Bi2SiO5 (space group Cmc21), -2% uniaxial strain along [100] / PET-OMAD-S+D3(BJ) (machine-learned potential) / energy relative to the unstrained cell 1.617 meV/atom / uniaxial stress, positive in tension -1.882 GPa
K2 S1 Sn1 Te2 (space group P3m1, trigonal) / PET-MAD-S 1.6 (machine-learned potential) / formation energy -0.7 eV/atom